Formula  Symmetry  Case  Method  Depth of the defect's deepest level from the nearer band edge [eV]  E_C − E_D [eV]  Acceptor ionization energy [eV]
tetragonal Br5Sn2Tl  #140  Sn-site In (In_{Sn})  r²SCAN+rVV10, against HSE06's band edges  1.30  1.70  1.30